Relaxed structures from a DFT study of a Si dangling bond (backed by two N and one O) near the interface of Si4O5N2 on Si(001)

They can include metastable forms and reference structures, such as a clean host or a free molecule. Learned potentials proposed many of the starting structures, and made any amorphous part.

A reaction's end (H7N22O54SSi154, net moment 1 μB), relaxed in r2SCAN:
238
Lattice="11.5491 0 0 0 11.5491 0 -0.5436 -0.5228 28.8671" pbc="T T T"
O 10.916 7.309 0.174
O 0.378 11.341 0.29
O 3.285 11.308 0.315
Si 10.283 11.41 0.489
Si 9.297 3.827 0.605
O 5.125 6.005 0.601
Si 4.927 11.229 0.619
Si 2.188 3.548 0.655
Si 4.55 7.516 0.657
Si 5.195 3.265 0.858
Si 9.471 7.447 1.015
Si 2.255 7.577 1.037
Si 1.828 11.34 1.112
Si 9.552 1.772 1.823
O 5.555 8.063 1.82
Si 5.46 5.229 2.049
Si 1.775 5.512 2.028
Si 9.539 9.58 1.963
Si 5.472 1.428 2.144
Si 1.822 1.815 2.228
Si 9.363 5.516 2.241
Si 5.52 9.65 2.28
Si 1.802 9.42 2.384
Si 7.571 1.71 3.267
Si 11.344 1.849 3.416
Si 7.375 5.608 3.425
Si 11.389 5.553 3.434
Si 7.601 9.651 3.387
Si 3.633 5.551 3.509
Si 11.323 9.456 3.517
Si 3.681 1.711 3.631
Si 3.677 9.56 3.737
Si 7.484 3.646 4.732
Si 7.484 7.613 4.706
Si 7.571 -0.071 4.821
Si 11.343 7.497 4.811
Si 11.353 11.444 4.789
Si 3.687 3.676 4.914
Si 11.367 3.696 4.861
Si 3.685 7.508 4.871
Si 3.63 11.439 5.053
Si 9.395 7.535 6.134
Si 9.466 -0.107 6.194
Si 1.735 3.679 6.235
Si 5.633 3.67 6.212
Si 9.402 3.698 6.161
Si 1.723 7.535 6.183
Si 5.627 7.558 6.182
Si 5.646 11.426 6.221
Si 1.657 11.432 6.256
Si 5.639 5.628 7.545
Si 9.407 5.631 7.533
Si 1.699 9.473 7.534
Si 5.607 9.483 7.55
Si 9.435 9.479 7.509
Si 1.716 1.78 7.611
Si 5.617 1.768 7.591
Si 9.444 1.794 7.569
Si 1.736 5.629 7.571
Si 3.672 1.758 8.917
Si 7.527 1.765 8.941
Si 3.69 5.639 8.907
Si 7.524 5.636 8.942
Si 11.344 5.639 8.914
Si 3.64 9.501 8.867
Si 7.528 9.494 8.906
Si 11.348 9.489 8.9
Si 11.356 1.784 8.954
Si 3.655 7.602 10.246
Si -0.181 -0.156 10.305
Si 3.654 -0.162 10.277
Si 7.516 -0.154 10.315
Si -0.183 3.708 10.281
Si 3.679 3.686 10.251
Si 7.514 3.691 10.269
Si -0.18 7.591 10.266
Si 7.524 7.588 10.274
Si 1.764 3.676 11.619
Si 5.591 3.701 11.621
Si 9.432 3.658 11.605
Si 1.743 7.569 11.646
Si 9.457 7.615 11.62
Si 5.576 7.671 11.602
Si 1.759 -0.161 11.677
Si 5.559 -0.15 11.657
Si 9.45 -0.146 11.674
Si 9.475 5.625 12.834
Si 5.531 5.71 12.844
Si 1.737 1.775 13.035
Si 5.559 1.775 13.004
Si 9.442 1.775 13.04
Si 1.755 5.599 12.954
Si 1.803 9.472 13.069
Si 5.612 9.534 13.104
Si 9.445 9.503 13.065
Si 7.511 5.791 14.035
Si -0.216 5.449 14.234
Si 3.69 5.696 14.309
Si -0.184 1.723 14.424
Si 7.481 1.745 14.362
Si 3.66 1.847 14.409
Si -0.154 9.431 14.385
Si 3.71 9.476 14.521
Si 7.555 9.635 14.505
Si 7.327 3.875 15.277
Si -0.125 7.375 15.509
Si 7.529 7.56 15.588
Si 3.609 3.828 15.744
Si -0.178 -0.224 15.792
Si 3.723 -0.061 15.777
Si -0.263 3.625 15.819
Si 3.731 7.494 15.88
Si 7.633 0.007 16.03
Si 9.072 3.868 16.732
Si 5.626 4.452 16.801
Si 9.494 7.087 16.762
Si 5.783 6.807 16.948
Si 1.672 6.904 16.926
Si 1.749 0.19 17.016
H 1.72 1.689 17.038
Si 1.695 4.393 17.056
Si 5.578 0.003 17.243
N 9.3 5.432 17.404
Si 9.693 -0.023 17.457
O 8.31 2.763 17.756
O 5.318 10.119 18.071
O 1.329 7.869 18.223
O 6.054 3.952 18.345
N 5.664 1.341 18.417
N 9.796 7.636 18.396
O 9.495 10.245 18.439
O 10.258 1.149 18.497
O 1.965 3.726 18.54
O 6.297 6.977 18.506
Si 6.917 2.595 18.595
Si 9.722 6.01 18.937
Si 1.847 -0.04 19.356
Si 9.418 8.942 19.398
Si 4.434 9.944 19.434
O 11.152 5.451 19.457
O 3.403 8.686 19.483
N 3.572 -0.095 19.603
Si 1.794 8.399 19.674
Si 4.553 1.329 19.785
N 1.055 1.499 19.947
Si 7.167 7.062 19.876
Si 10.872 1.343 20.008
Si 1.929 3.055 20.019
N 7.842 8.657 19.996
O 7.44 2.297 20.088
N 8.51 5.921 20.119
N 1.188 10.015 20.069
N 3.506 2.555 20.535
O 5.474 9.69 20.633
O 1.376 7.116 20.67
O 10.389 9.027 20.746
O 7.579 -0.313 20.835
O 10.573 0.001 20.84
Si 0.462 5.715 20.816
O 10.17 2.516 20.889
H 6.173 6.848 20.93
O 1.349 4.312 20.972
Si 7.038 9.726 21.037
Si 7.074 1.183 21.232
Si -0.124 10.223 21.178
N 5.388 1.197 21.333
Si 9.037 5.645 21.73
H 3.509 10.693 21.799
N 10.773 5.876 22.036
H 3.845 8.753 21.999
Si 3.913 1.694 22.088
O 8.653 4.156 22.226
Si 9.28 2.672 22.264
O 8.017 1.659 22.451
O 8.105 6.677 22.557
O 7.24 9.217 22.575
O 0.4 10.46 22.695
S 3.487 9.777 22.78
Si 7.202 7.774 23.317
O 5.628 7.326 23.399
O 10.193 2.427 23.566
O 4.038 2.1 23.675
H 1.393 4.876 23.733
Si 10.975 6.167 23.732
O 10.783 7.753 24.069
Si 0.971 10.919 24.172
O 2.414 0.125 24.352
H 7.104 4.34 24.373
N 0.872 5.48 24.353
O 3.191 7.84 24.438
O 9.666 5.53 24.469
O -0.021 0.515 24.734
Si 4.719 7.397 24.744
Si 3.573 1.105 24.928
N 7.824 7.725 24.918
Si 10.436 1.663 24.97
N 0.888 9.476 25.103
N 7.156 4.901 25.213
Si 8.401 6.071 25.33
Si 10.897 8.768 25.337
O 4.643 5.921 25.422
O 9.77 9.921 25.428
O 4.861 0.271 25.455
O 9.127 0.931 25.593
Si 2.174 8.461 25.567
N 5.367 8.559 25.83
O 10.918 2.789 26.013
Si 1.344 5.559 26.016
Si 7.045 8.805 26.033
N 7.238 10.529 26.014
O 3.02 2.008 26.145
Si 5.786 5.079 26.221
Si 8.863 11.014 26.232
O 1.75 7.093 26.328
O 2.498 4.515 26.462
O 2.968 9.395 26.606
Si 5.903 -0.105 26.659
O 10.858 7.932 26.719
N 5.12 3.63 26.84
N -0.013 5.253 27.027
N 8.875 6.158 26.957
Si 3.413 3.309 27.054
Si 4.438 9.072 27.167
O 6.48 1.25 27.335
Si -0.413 3.618 27.373
Si 10.459 6.526 27.436
O 6.312 5.996 27.464
O 7.443 8.369 27.555
O 9.199 11.011 27.827
N 5.087 10.501 27.884
Si 6.086 2.704 27.969
Si 7.635 6.79 27.965
O 0.738 2.831 28.181
O 4.316 7.857 28.207
O 9.917 3.613 28.402
O 7.452 3.398 28.483
H 1.193 7.308 28.553
N 3.195 2.978 28.76

A reaction's end (H7N22O54SSi154, net moment 1 μB), relaxed in r2SCAN under constraints:
238
Lattice="11.5491 0 0 0 11.5491 0 -0.5436 -0.5228 28.8671" pbc="T T T"
O 10.889 7.292 0.169
O 3.285 11.338 0.33
O 0.374 11.365 0.299
Si 10.279 11.43 0.502
Si 9.289 3.851 0.587
O 5.157 6.037 0.606
Si 4.926 11.261 0.636
Si 2.188 3.583 0.68
Si 4.563 7.542 0.659
Si 5.201 3.306 0.856
Si 9.446 7.46 1.008
Si 2.262 7.593 1.022
Si 1.824 11.364 1.121
Si 9.547 1.796 1.822
O 5.548 8.089 1.837
Si 1.777 5.54 2.041
Si 9.538 9.59 1.964
Si 5.476 1.465 2.143
Si 5.472 5.258 2.058
Si 1.823 1.836 2.239
Si 9.361 5.53 2.237
Si 5.52 9.676 2.295
Si 1.804 9.433 2.378
Si 7.573 1.726 3.272
Si 11.341 1.865 3.418
Si 7.383 5.618 3.437
Si 11.386 5.57 3.437
Si 7.605 9.662 3.395
Si 3.64 5.57 3.515
Si 11.326 9.462 3.515
Si 3.685 1.73 3.635
Si 3.673 9.573 3.742
Si 7.489 3.654 4.742
Si 7.491 7.623 4.715
Si 7.576 -0.061 4.826
Si 11.345 7.508 4.818
Si 11.355 11.453 4.786
Si 3.692 3.691 4.919
Si 11.368 3.709 4.864
Si 3.69 7.522 4.879
Si 3.634 11.453 5.055
Si 9.4 7.54 6.143
Si 9.472 -0.103 6.198
Si 1.738 3.687 6.237
Si 5.636 3.674 6.22
Si 9.407 3.703 6.169
Si 1.727 7.539 6.188
Si 5.633 7.563 6.189
Si 5.652 11.428 6.225
Si 1.66 -0.11 6.255
Si 9.414 5.633 7.541
Si 1.705 9.479 7.535
Si 9.442 9.482 7.516
Si 1.72 1.784 7.613
Si 5.624 1.768 7.596
Si 9.451 1.795 7.575
Si 1.741 5.632 7.576
Si 5.645 5.63 7.551
Si 5.615 9.485 7.557
Si 3.678 1.753 8.92
Si 7.535 1.759 8.948
Si 3.695 5.635 8.912
Si 7.529 5.631 8.948
Si 11.352 5.634 8.922
Si 3.646 9.497 8.869
Si 7.537 9.489 8.915
Si 11.357 9.486 8.905
Si 11.364 1.78 8.959
Si 3.661 7.597 10.249
Si -0.17 -0.162 10.311
Si 3.662 -0.169 10.282
Si 7.527 -0.161 10.325
Si -0.173 3.699 10.289
Si 3.688 3.679 10.254
Si 7.522 3.684 10.275
Si -0.17 7.586 10.27
Si 7.533 7.579 10.283
Si 9.441 3.646 11.611
Si 1.775 3.659 11.625
Si 5.598 3.686 11.626
Si 9.47 7.599 11.627
Si 5.581 7.657 11.606
Si 1.769 -0.174 11.684
Si 5.567 -0.164 11.663
Si 9.464 -0.16 11.683
Si 1.752 7.555 11.652
Si 9.496 5.608 12.845
Si 5.536 5.695 12.847
Si 1.753 1.757 13.045
Si 5.568 1.758 13.011
Si 9.453 1.762 13.046
Si 1.768 5.581 12.958
Si 1.809 9.457 13.075
Si 5.62 9.516 13.109
Si 9.457 9.484 13.071
Si 7.522 5.78 14.027
Si -0.191 5.42 14.25
Si 3.698 5.664 14.318
Si -0.172 1.707 14.428
Si 7.491 1.722 14.367
Si 3.675 1.816 14.425
Si -0.144 9.403 14.396
Si 3.716 9.448 14.524
Si 7.564 9.615 14.509
Si 7.348 3.861 15.261
Si -0.096 7.342 15.525
Si 7.548 7.541 15.589
Si -0.19 -0.241 15.786
Si 3.728 -0.1 15.791
Si -0.221 3.596 15.845
Si 3.633 3.796 15.761
Si 3.74 7.464 15.882
Si 7.629 -0.019 16.038
Si 9.1 3.844 16.706
Si 5.657 4.432 16.795
Si 9.514 7.055 16.76
Si 5.793 6.787 16.936
Si 1.738 0.152 17
H 1.722 1.65 17.047
Si 1.698 6.854 16.953
Si 1.748 4.33 17.125
Si 5.579 -0.041 17.267
N 9.31 5.401 17.4
Si 9.686 -0.051 17.463
O 8.324 2.722 17.696
O 5.367 10.082 18.117
O 1.36 7.828 18.241
O 6.092 3.936 18.341
N 5.672 1.338 18.402
N 9.825 7.597 18.394
O 9.524 10.199 18.425
O 10.225 1.109 18.528
O 6.287 6.956 18.497
Si 6.948 2.569 18.563
O 2.066 3.644 18.606
Si 9.728 5.975 18.936
Si 1.845 -0.09 19.327
Si 9.436 8.902 19.389
N 3.585 -0.115 19.492
O 11.151 5.401 19.467
O 3.419 8.654 19.528
Si 4.449 9.913 19.474
Si 1.813 8.355 19.697
Si 4.567 1.292 19.771
N 1.035 1.435 19.938
Si 7.16 7.04 19.862
Si 10.859 1.295 20.03
O 7.534 2.262 20.031
N 7.853 8.625 19.972
Si 1.924 2.968 20.091
N 8.503 5.905 20.106
N 1.194 9.974 20.073
N 3.434 2.343 20.684
O 1.373 7.071 20.686
O 10.395 8.986 20.743
O 5.494 9.657 20.674
O 7.635 -0.343 20.755
Si 0.454 5.673 20.83
O 10.577 -0.038 20.883
O 10.204 2.493 20.92
H 6.171 6.83 20.919
O 1.333 4.261 20.994
Si 7.071 9.711 21.006
Si 7.153 1.152 21.166
Si -0.117 10.176 21.189
N 5.483 1.204 21.276
Si 9.009 5.642 21.721
N 10.746 5.857 22.036
Si 4 1.412 22.112
O 8.603 4.148 22.187
Si 9.273 2.685 22.26
S 3.367 10.876 22.262
O 8.059 1.614 22.418
H 1.166 2.071 22.62
O 8.078 6.681 22.552
O 7.312 9.255 22.558
O 0.412 10.351 22.715
Si 7.208 7.816 23.301
H 4.151 10.666 23.334
O 5.61 7.458 23.363
O 3.885 1.953 23.64
O 10.126 2.542 23.614
Si 10.94 6.161 23.728
H 1.234 4.723 23.766
O 10.759 7.743 24.086
Si 0.903 10.915 24.196
H 7.039 4.401 24.336
N 0.845 5.47 24.327
O 3.194 8.118 24.348
O 9.62 5.532 24.457
O -0.144 0.523 24.58
O 2.291 0.073 24.683
Si 4.677 7.532 24.688
N 7.805 7.763 24.91
Si 3.497 1.083 25.009
Si 10.397 1.702 24.965
N 0.822 9.494 25.143
N 7.085 4.971 25.169
Si 8.363 6.099 25.314
O 4.58 6.046 25.368
Si 10.852 8.764 25.354
O 9.733 9.929 25.449
O 4.83 0.276 25.466
O 9.112 0.971 25.633
Si 2.154 8.535 25.553
N 5.347 8.638 25.823
O 10.978 2.769 26.02
Si 1.325 5.582 25.985
Si 7.031 8.851 26.027
N 7.223 10.577 26.021
O 3.03 2.068 26.184
Si 5.718 5.18 26.174
O 1.763 7.115 26.226
Si 8.849 11.043 26.251
O 2.481 4.559 26.462
Si 5.888 -0.065 26.673
O 10.836 7.931 26.736
O 2.931 9.404 26.661
N 5.094 3.723 26.831
N 8.842 6.167 26.942
N -0.025 5.269 27.012
Si 3.403 3.376 27.077
Si 4.423 9.114 27.18
O 6.443 1.32 27.307
Si -0.403 3.628 27.37
O 6.271 6.082 27.414
Si 10.429 6.52 27.431
O 7.447 8.41 27.542
O 9.187 11.033 27.843
Si 6.069 2.78 27.945
Si 7.61 6.826 27.947
N 5.078 10.543 27.899
O 0.739 2.864 28.208
O 4.343 7.896 28.221
O 9.901 3.612 28.367
O 7.44 3.454 28.472
H 1.195 7.306 28.534
N 3.192 3.038 28.78

A reaction's end (H7N22O54SSi154, net moment 1 μB), relaxed in r2SCAN:
238
Lattice="11.5491 0 0 0 11.5491 0 -0.5436 -0.5228 28.8671" pbc="T T T"
O 10.864 7.315 0.179
O 3.264 11.336 0.307
O 0.36 11.363 0.271
Si 10.265 11.435 0.5
Si 9.264 3.857 0.607
O 5.133 6.038 0.593
Si 4.538 7.543 0.646
Si 4.902 11.268 0.642
Si 2.174 3.583 0.689
Si 5.195 3.312 0.866
Si 9.42 7.471 1.025
Si 2.243 7.593 1.033
Si 1.804 11.363 1.11
Si 9.532 1.795 1.822
O 5.559 8.105 1.782
Si 1.758 5.537 2.046
Si 9.518 9.603 1.969
Si 5.464 1.466 2.141
Si 5.456 5.268 2.056
Si 1.806 1.832 2.233
Si 9.33 5.536 2.248
Si 5.511 9.678 2.286
Si 1.787 9.438 2.378
Si 7.561 1.726 3.27
Si 11.328 1.861 3.417
Si 7.358 5.625 3.446
Si 11.365 5.569 3.438
Si 7.588 9.666 3.398
Si 3.625 5.569 3.514
Si 11.311 9.462 3.517
Si 3.671 1.729 3.63
Si 3.665 9.567 3.734
Si 7.473 3.654 4.744
Si 7.481 7.627 4.724
Si 7.569 -0.058 4.83
Si 11.333 7.507 4.821
Si 11.348 11.45 4.791
Si 3.682 3.689 4.918
Si 11.355 3.707 4.863
Si 3.68 7.52 4.881
Si 3.633 11.448 5.05
Si 9.392 7.536 6.149
Si 9.466 -0.108 6.202
Si 1.729 3.683 6.235
Si 5.626 3.672 6.224
Si 9.395 3.699 6.168
Si 1.718 7.536 6.19
Si 5.623 7.562 6.194
Si 5.646 11.426 6.228
Si 1.66 11.43 6.254
Si 9.413 5.628 7.541
Si 1.706 9.472 7.538
Si 9.439 9.478 7.518
Si 1.72 1.779 7.609
Si 5.62 1.765 7.598
Si 9.448 1.792 7.573
Si 1.738 5.626 7.574
Si 5.64 5.626 7.552
Si 5.612 9.483 7.56
Si 3.676 1.746 8.922
Si 7.534 1.752 8.948
Si 3.693 5.629 8.914
Si 7.53 5.625 8.949
Si 11.352 5.626 8.923
Si 3.646 9.488 8.877
Si 7.537 9.483 8.919
Si 11.357 9.48 8.907
Si 11.363 1.773 8.955
Si -0.168 -0.167 10.311
Si 3.666 -0.176 10.286
Si 7.532 -0.168 10.328
Si -0.165 3.691 10.288
Si 3.693 3.671 10.256
Si 7.529 3.676 10.277
Si -0.165 7.578 10.271
Si 3.666 7.585 10.258
Si 7.54 7.572 10.286
Si 1.781 3.65 11.622
Si 9.451 3.633 11.613
Si 5.606 3.678 11.626
Si 5.59 7.645 11.608
Si 9.478 7.59 11.628
Si 1.772 -0.184 11.682
Si 5.572 -0.175 11.664
Si 9.471 -0.17 11.685
Si 1.757 7.545 11.65
Si 9.509 5.597 12.845
Si 5.55 5.683 12.852
Si 1.762 1.748 13.041
Si 5.579 1.747 13.009
Si 1.776 5.571 12.956
Si 9.47 1.749 13.051
Si 1.82 9.446 13.07
Si 5.632 9.505 13.111
Si 9.471 9.475 13.076
Si 7.538 5.765 14.035
Si -0.177 5.406 14.254
Si 3.706 5.655 14.319
Si -0.151 1.695 14.437
Si 7.506 1.714 14.366
Si 3.684 1.816 14.418
Si -0.125 9.388 14.402
Si 3.726 9.434 14.523
Si 7.579 9.596 14.514
Si 7.362 3.846 15.27
Si -0.078 7.327 15.529
Si 7.567 7.523 15.6
Si -0.154 -0.257 15.797
Si 3.746 -0.102 15.775
Si 3.64 3.786 15.762
Si -0.204 3.584 15.852
Si 3.751 7.453 15.886
Si 7.67 -0.034 16.03
Si 9.116 3.825 16.711
Si 5.663 4.415 16.793
Si 9.537 7.036 16.762
Si 5.806 6.763 16.93
Si 1.776 0.139 17.023
Si 1.714 6.835 16.953
H 1.746 1.634 17.118
Si 1.76 4.321 17.127
Si 5.61 -0.046 17.221
N 9.326 5.381 17.414
Si 9.725 -0.063 17.462
O 8.338 2.705 17.72
O 5.361 10.056 18.06
O 6.08 3.902 18.35
O 1.374 7.812 18.254
N 5.691 1.288 18.435
N 9.869 7.572 18.408
O 9.58 10.193 18.448
O 10.264 1.102 18.54
O 6.29 6.948 18.505
Si 6.957 2.555 18.565
O 2.085 3.632 18.625
Si 9.754 5.95 18.941
Si 1.872 -0.123 19.355
Si 9.484 8.883 19.385
Si 4.467 9.856 19.395
O 11.166 5.364 19.494
O 3.444 8.61 19.549
N 3.614 -0.185 19.629
Si 1.825 8.316 19.707
Si 4.6 1.236 19.791
Si 7.184 7.02 19.849
Si 10.891 1.283 20.035
N 1.076 1.409 19.985
O 7.532 2.268 20.049
N 7.888 8.609 19.953
Si 1.936 2.957 20.097
N 8.521 5.889 20.112
N 1.232 9.942 20.116
O 5.527 9.652 20.625
O 7.659 -0.353 20.745
N 3.469 2.331 20.703
O 1.395 7.038 20.705
O 10.416 8.976 20.77
O 10.593 -0.051 20.886
O 10.236 2.483 20.926
Si 0.466 5.645 20.852
H 6.199 6.839 20.918
O 1.349 4.227 21.029
Si 7.127 9.691 20.98
Si 7.204 1.144 21.171
Si -0.097 10.171 21.2
N 5.523 1.168 21.316
Si 9.017 5.635 21.729
H 4.587 10.312 21.738
Si 4.096 1.545 22.128
N 10.754 5.851 22.051
O 8.621 4.136 22.196
Si 9.31 2.682 22.266
O 8.102 1.597 22.424
O 8.073 6.675 22.55
O 7.294 9.247 22.539
S 3.545 10.806 22.465
O 0.468 10.427 22.715
O 5.588 7.474 23.348
Si 7.195 7.804 23.297
O 3.874 2.011 23.646
O 10.162 2.531 23.616
H 4.227 10.646 23.617
Si 10.936 6.173 23.742
H 1.21 4.721 23.798
O 10.761 7.761 24.088
Si 0.853 10.942 24.232
H 7.051 4.388 24.346
N 0.84 5.487 24.345
O 3.173 8.117 24.335
O 2.302 0.119 24.496
O 9.609 5.549 24.461
O -0.139 0.555 24.688
Si 4.659 7.528 24.684
N 7.785 7.766 24.904
Si 3.469 1.121 25.016
Si 10.364 1.729 25.004
N 7.075 4.973 25.168
N 0.804 9.519 25.153
O 4.569 6.04 25.349
Si 8.35 6.104 25.325
Si 10.83 8.778 25.364
O 9.712 9.946 25.431
O 4.784 0.283 25.454
Si 2.139 8.546 25.547
O 9.065 0.979 25.614
N 5.322 8.644 25.808
Si 1.311 5.6 26.007
Si 7.005 8.852 26.023
N 7.192 10.58 26.003
O 10.901 2.813 26.052
O 2.965 2.083 26.175
Si 5.702 5.174 26.171
O 1.75 7.137 26.231
Si 8.819 11.052 26.249
O 2.471 4.576 26.468
O 2.924 9.45 26.617
Si 5.86 -0.067 26.674
O 10.815 7.949 26.74
N 5.072 3.715 26.816
N 8.826 6.182 26.948
N -0.038 5.294 27.027
Si 3.38 3.387 27.094
Si 4.399 9.119 27.174
O 6.409 1.324 27.281
Si -0.422 3.659 27.407
O 6.253 6.087 27.402
Si 10.41 6.54 27.449
O 7.416 8.414 27.535
O 9.165 11.037 27.832
Si 6.056 2.781 27.948
N 5.056 10.542 27.891
Si 7.587 6.832 27.959
O 0.743 2.88 28.191
O 4.279 7.88 28.179
O 7.448 3.44 28.432
O 9.908 3.661 28.427
H 1.177 7.307 28.544
N 3.182 3.032 28.78

A reaction's end (H7N22O54SSi154, net moment 1 μB), relaxed in r2SCAN:
238
Lattice="11.5491 0 0 0 11.5491 0 -0.5436 -0.5228 28.8671" pbc="T T T"
O 10.89 7.295 0.169
O 3.285 11.337 0.332
O 0.373 11.364 0.298
Si 10.278 11.432 0.5
Si 9.29 3.852 0.587
O 5.154 6.036 0.605
Si 4.925 11.26 0.641
Si 2.187 3.582 0.679
Si 4.561 7.542 0.657
Si 5.2 3.305 0.857
Si 9.446 7.461 1.007
Si 2.261 7.592 1.024
Si 1.823 11.363 1.121
Si 9.547 1.797 1.821
O 5.548 8.088 1.834
Si 1.777 5.539 2.042
Si 9.537 9.591 1.962
Si 5.476 1.464 2.144
Si 5.471 5.258 2.057
Si 1.823 1.836 2.238
Si 9.361 5.531 2.237
Si 5.519 9.673 2.297
Si 1.803 9.432 2.379
Si 7.573 1.725 3.272
Si 11.341 1.865 3.418
Si 7.383 5.616 3.436
Si 11.386 5.569 3.437
Si 7.605 9.661 3.394
Si 3.64 5.569 3.515
Si 11.325 9.461 3.514
Si 3.685 1.729 3.635
Si 3.673 9.571 3.743
Si 7.489 3.653 4.741
Si 7.492 7.621 4.714
Si 7.577 -0.062 4.825
Si 11.345 7.508 4.817
Si 11.355 11.452 4.786
Si 3.692 3.69 4.918
Si 11.368 3.709 4.864
Si 3.69 7.52 4.88
Si 3.635 11.452 5.055
Si 9.4 7.538 6.143
Si 9.472 -0.105 6.198
Si 1.739 3.685 6.237
Si 5.637 3.672 6.219
Si 9.407 3.701 6.168
Si 1.727 7.538 6.188
Si 5.634 7.561 6.188
Si 5.652 11.427 6.224
Si 1.661 -0.112 6.254
Si 9.415 5.632 7.541
Si 1.706 9.477 7.535
Si 9.443 9.481 7.516
Si 1.722 1.782 7.612
Si 5.625 1.766 7.596
Si 9.452 1.794 7.574
Si 1.742 5.63 7.576
Si 5.646 5.628 7.551
Si 5.617 9.483 7.556
Si 3.679 1.751 8.919
Si 7.536 1.757 8.947
Si 3.697 5.633 8.911
Si 7.531 5.629 8.947
Si 11.353 5.632 8.922
Si 3.647 9.495 8.868
Si 7.538 9.487 8.915
Si 11.358 9.484 8.905
Si 11.365 1.778 8.959
Si 3.662 7.595 10.248
Si -0.169 -0.164 10.31
Si 3.664 -0.171 10.281
Si 7.529 -0.163 10.324
Si -0.172 3.697 10.288
Si 3.69 3.676 10.253
Si 7.524 3.682 10.274
Si -0.169 7.583 10.269
Si 7.535 7.577 10.282
Si 9.443 3.643 11.611
Si 1.777 3.656 11.623
Si 5.6 3.683 11.626
Si 9.471 7.597 11.626
Si 5.583 7.655 11.605
Si 1.771 -0.177 11.683
Si 5.568 -0.167 11.662
Si 9.466 -0.162 11.682
Si 1.754 7.553 11.65
Si 9.498 5.606 12.844
Si 5.539 5.692 12.846
Si 1.756 1.755 13.044
Si 5.57 1.755 13.01
Si 9.455 1.76 13.045
Si 1.771 5.578 12.956
Si 1.812 9.454 13.074
Si 5.622 9.513 13.108
Si 9.459 9.482 13.07
Si 7.524 5.778 14.026
Si -0.188 5.418 14.248
Si 3.7 5.66 14.318
Si -0.168 1.704 14.426
Si 7.494 1.72 14.366
Si 3.678 1.812 14.425
Si -0.141 9.401 14.394
Si 3.719 9.445 14.523
Si 7.567 9.612 14.508
Si 7.352 3.858 15.259
Si -0.093 7.34 15.523
Si 7.551 7.538 15.589
Si -0.186 -0.243 15.784
Si 3.73 -0.104 15.791
Si -0.218 3.594 15.842
Si 3.637 3.792 15.76
Si 3.743 7.46 15.88
Si 7.632 -0.022 16.037
Si 9.104 3.842 16.704
Si 5.661 4.428 16.795
Si 9.518 7.052 16.759
Si 5.795 6.782 16.935
Si 1.742 0.147 17.001
H 1.727 1.646 17.047
Si 1.701 6.851 16.952
Si 1.75 4.328 17.123
Si 5.581 -0.043 17.265
N 9.315 5.397 17.399
Si 9.69 -0.053 17.46
O 8.328 2.718 17.692
O 5.371 10.081 18.119
O 1.365 7.824 18.242
O 6.099 3.933 18.341
N 5.672 1.339 18.396
N 9.832 7.594 18.391
O 9.531 10.196 18.421
O 10.232 1.106 18.524
O 6.287 6.949 18.497
Si 6.954 2.565 18.561
O 2.066 3.645 18.605
Si 9.734 5.972 18.935
Si 1.848 -0.092 19.328
Si 9.439 8.899 19.384
N 3.589 -0.115 19.49
O 11.155 5.396 19.468
O 3.422 8.652 19.529
Si 4.452 9.912 19.476
Si 1.817 8.351 19.697
Si 4.568 1.296 19.765
N 1.041 1.431 19.942
Si 7.164 7.038 19.858
Si 10.866 1.292 20.026
O 7.545 2.251 20.025
N 7.855 8.623 19.961
Si 1.925 2.965 20.088
N 8.508 5.904 20.105
N 1.196 9.97 20.073
N 3.433 2.343 20.685
O 1.378 7.064 20.685
O 10.396 8.983 20.741
O 5.497 9.655 20.676
O 7.64 -0.348 20.752
Si 0.458 5.666 20.832
O 10.579 -0.041 20.88
O 10.216 2.494 20.913
H 6.177 6.829 20.918
O 1.331 4.249 21
Si 7.075 9.706 21.001
Si 7.16 1.147 21.166
Si -0.117 10.173 21.187
N 5.489 1.217 21.265
Si 9.013 5.638 21.72
N 10.75 5.856 22.037
Si 4.011 1.41 22.109
O 8.611 4.144 22.181
Si 9.287 2.685 22.253
S 3.363 10.884 22.256
O 8.075 1.613 22.41
O 7.331 9.237 22.546
O 8.077 6.667 22.556
O 0.412 10.347 22.713
Si 7.21 7.806 23.3
H 4.146 10.67 23.329
O 5.609 7.461 23.361
H 6.412 -0.133 23.538
O 3.875 1.952 23.636
O 10.139 2.544 23.607
Si 10.941 6.163 23.729
H 1.26 4.753 23.759
O 10.753 7.746 24.082
Si 0.902 10.912 24.194
H 7.046 4.392 24.34
N 0.848 5.479 24.331
O 3.192 8.117 24.35
O 9.624 5.531 24.461
O -0.14 0.526 24.572
O 2.29 0.071 24.68
Si 4.676 7.534 24.687
N 7.803 7.76 24.91
Si 3.489 1.087 25.009
Si 10.4 1.704 24.959
N 0.82 9.494 25.143
N 7.087 4.967 25.17
Si 8.364 6.097 25.316
O 4.582 6.046 25.365
Si 10.849 8.764 25.352
O 9.73 9.929 25.447
O 4.818 0.286 25.488
O 9.112 0.971 25.623
Si 2.154 8.537 25.555
N 5.346 8.639 25.823
O 10.976 2.768 26.019
Si 1.326 5.588 25.989
Si 7.03 8.849 26.027
N 7.22 10.579 26.024
O 3.016 2.079 26.176
Si 5.718 5.178 26.171
O 1.766 7.12 26.235
Si 8.849 11.047 26.248
O 2.484 4.569 26.469
Si 5.886 -0.063 26.683
O 10.834 7.93 26.732
O 2.932 9.411 26.659
N 5.094 3.721 26.83
N 8.841 6.166 26.944
N -0.026 5.27 27.011
Si 3.401 3.378 27.077
Si 4.422 9.115 27.18
O 6.448 1.319 27.316
Si -0.404 3.629 27.368
O 6.269 6.082 27.412
Si 10.428 6.52 27.431
O 7.446 8.41 27.542
O 9.188 11.038 27.84
Si 6.069 2.781 27.947
Si 7.608 6.825 27.947
N 5.08 10.539 27.906
O 0.738 2.866 28.207
O 4.337 7.894 28.218
O 9.899 3.612 28.364
O 7.438 3.458 28.474
H 1.192 7.306 28.537
N 3.191 3.035 28.778
